- Sn6Cu3Gd2 (I4mm, No. 107): r²SCAN (remark: the magnetic order is undecided) max. atomic moment 7.16 μ_B, magnetization 0.01 T, magnitude of the spin polarisation of the Fermi-level density of states 2 %, ferromagnetic stabilization energy relative to the lowest competing magnetic order -8 meV per magnetic atom
- VCrSe2Cl2 (Pmm2, No. 25): r2SCAN+rVV10 (remark: the magnetic order is undecided) max. atomic moment 2.85 μ_B, magnetization 0.45 T, magnitude of the spin polarisation of the Fermi-level density of states 95 %, ferromagnetic stabilization energy relative to the lowest competing magnetic order 1 meV per magnetic atom